BaCa3Ag4Se2Te2F4 (#107) | GGA-PBEsol | Ba2Ag2SeTeF2–Ca2Ag2SeTeF2 mixing energy (P4mm endmembers as reference) 11.34 meV per atom
BaCaAg2SeTeF2 (#44) | optB88-vdW (remark: doubtful: it includes the strain energy of another functional's geometry) | Ba2Ag2SeTeF2–Ca2Ag2SeTeF2 mixing energy (P4mm endmembers as reference) 18.17 meV per atom